Task: estimate the rev-vdW-DF2 result for the Langmuir–Hinshelwood step Co(tmeda)Cl2* + SiCl3* → Co(tmeda)Cl* + SiCl4* on Si-terminated CoSi2(111) (tmeda: tetramethylethylenediamine) (remark: close to its periodic image, so may depend on the cell's size; further bonds break past the saddle).
Answer: change in forward activation energy on including zero-point energy 0.00 eV

Task: estimate the r²SCAN result for a Ge dangling bond with three Ge back-bonds in the near-interface region of Ge(001) covered by Al2O3 (0.6 Å into the Ge from interface 2, the lower (001) face of Ge against Al2O3, total charge 0, reaction: Ge-H → bare Ge + H in a nearby bond) (remark: one path at one site in one model; only H's modes are counted; not checked against measurements).
Answer: ZPE correction to the forward barrier (H) -0.074 eV, forward-barrier shift from zero-point motion with deuterium -0.052 eV, ZPVE correction to the reverse reaction barrier with H -0.046 eV, ΔE_ZPE,rev (D) -0.033 eV, ZPE correction to the reaction energy (H) -0.027 eV and zero-point energy correction to the reaction energy, with deuterium -0.019 eV